Simulation summary

crystal	symmetry	theory	formation energy [eV atom⁻¹]
Lu2 O2 S1	P-3m1, no. 164	rev-vdW-DF2	-3.29
As2 K2 Pt1	Cmcm, no. 63	r2SCAN	-0.62
Br1 Ge1 I1	Pnma, no. 62	r2SCAN	-0.42
Ca1 Ga1 Li1 Mg1	F-43m, no. 216	PBEsol	-0.21
Bi1 Li1 O2	P21/m, no. 11	r2SCAN+D4	-1.60
PdAsH	P42/mmc	r2SCAN	-0.09
Ca3 In1 N1	Pm-3m, no. 221	PBEsol	-0.71
Ca1 In2 O4	Fd-3m, no. 227	HSE06	-2.04